First-principles data

At the LC-ωPBE level, a Si dangling bond (backed by three N) near the interface of Si3N4 on the polar faces of Al0.25Ga0.75N (1.0 Å into the amorphous Si3N4 from interface 2, the N face, (000-1), of Al0.25Ga0.75N against Si3N4, total charge 0, reaction: Si• + H2O → Si-OH + H) (remark: one path at one site in one model; the released atom ends up bonded, not free; not checked against measurements) shows an energy change from the isolated neutral dangling bond and gaseous H2O to the initial state of -0.07 eV, a relative energy of the transition state (zero: separated neutral dangling bond and H2O gas molecule) of 1.24 eV and an E_FS relative to neutral DB + H2O(g) of 0.36 eV.